## Nb4TaC2N3 (space group P-6m2)
MACE-MPA-0 (machine-learned potential) results
bulk modulus B: 342 GPa

## MnMo4 (space group R-3m)
hybrid DFT (HSE06) results
remark: not the ground state; doubtful
bulk modulus B: 216 GPa

## Cu2GaAl2 (space group P-3m1)
SevenNet-l3i5 (machine-learned potential) results
bulk modulus B: 100 GPa

## Zr2TiRh (space group P4/mmm)
MACE-MPA-0 (machine-learned potential) results
bulk modulus B: 131 GPa

## ZrNbSi2As2 (space group P4mm)
DFT (PBEsol) results
bulk modulus B: 148 GPa

## Ti3VAl2N2 (space group P3m1)
PET-MAD-S 1.6 (machine-learned potential) results
bulk modulus B: 140 GPa

## ordered PbGe0.5Si4.5 (space group P3m1)
DFT (PBEsol) results
bulk modulus B: 72 GPa

## Ba3Hg2Cd2As4 (space group P-3m1)
DFT (r2SCAN) results
bulk modulus B: 44 GPa

## TaW2MoAs4 (space group Pmm2)
PET-MAD-S 1.6 (machine-learned potential) results
bulk modulus B: 186 GPa

## Ba3P2O2S6 (space group P-3m1)
DFT (PBEsol) results
bulk modulus B: 36 GPa

## BaCdTe2 (space group I-4m2)
DFT (r2SCAN) results
bulk modulus B: 37 GPa

## Mg6GeO8 (space group Fm-3m)
rigid-ion Morse (force field) results
bulk modulus B: 147 GPa

## CaMgLa2 (space group Pmm2)
DFT (PBEsol) results
bulk modulus B: 26 GPa

## Ba3Pt3Al2ZnIn3 (space group Cm)
PET-OMat-S (machine-learned potential) results
bulk modulus B: 48 GPa

## MgPb3Ga4O10 (space group P1)
DFT (r2SCAN) results
bulk modulus B: 64 GPa

## Hf2ZrVN4 (space group Pmm2)
DFT (PBEsol) results
bulk modulus B: 276 GPa

## Ca2CdTe2S (space group Immm)
SevenNet-0 (machine-learned potential) results
bulk modulus B: 42 GPa

## B3PAsSb (space group P3m1)
PET-OMAD-S (machine-learned potential) results
bulk modulus B: 130 GPa

## Be2Zn3S5 (space group R3m)
DFT (PBEsol) results
bulk modulus B: 84 GPa

## calcium scandate (space group Fd-3m)
DFT (PBEsol) results
bulk modulus B: 144 GPa

## Ge7C9 (space group P3m1)
DFT (PBEsol) results
bulk modulus B: 183 GPa

## Zr5Ga (space group P4/mmm)
MACE-MPA-0 (machine-learned potential) results
bulk modulus B: 95 GPa

## Zn4SSe2Te (space group P-4m2)
PET-MAD-S 1.6 (machine-learned potential) results
bulk modulus B: 60 GPa

## CsZnSb (space group P63/mmc)
DFT (PBEsol) results
bulk modulus B: 27 GPa